DFT results

| Crystal | Case | Functional | Remark | Result |
|---|---|---|---|---|
| amorphous InGaZnO4 with 6.9 OH per nm² | surface O atom (bonded to H and Ga, and to Ti of the adsorbate; 0.9 Å below the adsorbate-free surface's top heavy atom) beside the adsorbed product of the step O-H* + TiCl4 → O-TiCl3* + HCl, coverage 0.86 per nm² | r2SCAN ΔSCF on r2SCAN+rVV10 geometries | its lab check passed, but had no case like this; one small patch, and a learned potential made the glass; the surface is metastable, as it has a lower form; the product may have lower forms | O 1s core-level binding energy (CLBE, from the surface's pre-adsorption vacuum level, aligned to one measured peak) 537.00 eV; O 1s binding energy shift relative to the substrate peak 2.45 eV; O 1s XPS shift due to initial-state effects, measured from the substrate's own peak 1.34 eV; O 1s XPS shift due to final-state effects, measured from the substrate's own peak 1.11 eV |
| CCCHCC adsorbed on the Ru(10-11) surface | - | r2SCAN+rVV10//rev-vdW-DF2 | the same calculation in rev-vdW-DF2 missed its lab check | formation energy (reference species: CH4(g), H2(g)) 5.89 eV |
| CH2C(O)O(a) → CHC(O)O(a) + H(a) on the Ir(111) facet | - | rev-vdW-DF2 | not checked against measurements | ΔE_rxn (species adsorbed separately) 0.13 eV |
| a Si dangling bond (backed by three Si) near the interface of HfSiO4 on Si(001) | 0.6 Å into the Si from interface 1, the upper (001) face of Si against HfSiO4, total charge 0, reaction: Si• + H2O → Si-OH + H | RPBE | one path at one site in one model; the released atom ends up bonded, not free; an end point may not be fully relaxed; more than one step, with one saddle converged; the path dips below its end; the products have a lower arrangement; not checked against measurements | reverse reaction barrier 0.42 eV |
| hydrolytic cleavage of the indium–nitrogen bond of the InN model compound In(OH)2(H2O)-NH2 by H2O in an aqueous medium | neat H₂O, hydrolytic route, 3 added explicit H₂O | PBE0-D3(BJ)/SMD//B3LYP-D4 | this method missed its lab check; the change with temperature is unreliable; the metal has fewer neighbors than in many solids, so may react far more easily than its film; the metal may hold too few waters; ωB97M-V's barriers on metals are below measured ones | decadic logarithm of the Eyring–Polanyi rate per bond in s⁻¹ at 80 °C in neat water 6.2; decadic logarithm of the Eyring–Polanyi rate per bond in s⁻¹ at 160 °C in neat water 5.9 |
| the gas-phase dissociative electron attachment e⁻ + GeH2Me2 → GeHMe2 + H⁻ | - | B2GP-PLYP-D3(BJ)//ωB97X-D3(BJ) | not checked against measurements | thermodynamic threshold (T = 0 K) 3.04 eV |
| pristine (100) surface of TiN | tricarbonyl(trimethylenemethane)ruthenium adsorbed on a full inhibitor layer of benzenethiol (bound by PhSH → C6H5S* + ½ H2; 2.8 per nm²), in-plane cell area 1.78 nm², pressure of the gas 10 Pa | transition-state theory on optB88-vdW//r2SCAN+rVV10 | not checked against measurements; its electronic state is in doubt; with estimated vibrations | common logarithm of the fraction of sites occupied by the intact molecule at equilibrium at 250 °C, disregarding reactions -8.1 |
| gas-phase reaction TeMe(iBu) → TeMe + iBu | - | PBE0-D3(BJ) | - | length of the Te-C bond to the dissociating ligand before dissociation 2.156 Å; Wiberg-Mayer bond order to the leaving group (total) 0.97; compliance-based force constant of the bond that breaks 201 N/m; sum of Bader atomic charges over the leaving ligand in the reactant -0.19 e; electronic bond dissociation energy without fragment relaxation 280 kJ mol⁻¹ |
| vapor-phase elimination of atomic S from WOS2 to give WOS | - | CCSD(T)//ωB97X-D3(BJ) | not checked against measurements; some of this molecule's thresholds have a large triples correction; a ground state's spin is unsure | bond dissociation energy at 0 K 4.68 eV |
| diamond:B (Fd-3m host, 1.56% B occupancy of the C sites, 2.8×10²¹ dopants per cm³) | neutral dopants in a periodic supercell, undoped r2SCAN lattice parameters, without SOC | DFT (r2SCAN) | not checked against measurements | ΔE_V on doping (host-core aligned) 0.249 eV; Bloch spectral weight of the VB edge 95 %; fraction of the valence band edge state on boron 4.0 %; E_C(doped) − E_C(undoped) with the host cores aligned 0.127 eV; remaining spectral weight at the bottom of the conduction band 98 %; CBM weight on B 0.8 % |
| polar orthorhombic (Pca21) Hf0.5Zr0.5O2 with Mo on 12.5% of the cation sites and compensating vacancies on 6.25% of the cation sites | stress-free, one quasi-random Zr14Hf12Mo4O64 cell, single domain, axis 1 the long one and 3 along the polarization as counted from fluorite | DFT (r2SCAN) | not checked against measurements; the polar phase is strongly distorted; functionals disagree widely | effective piezoelectric coefficient d33,f of a clamped film along c -4.72 pm/V |
| the gas-phase dissociative electron attachment e⁻ + TaO2(OH) → TaO(OH) + O⁻ | - | PBE0-D3(BJ)//ωB97X-D3(BJ) | not checked against measurements | thermodynamic threshold (T = 0 K) 5.19 eV |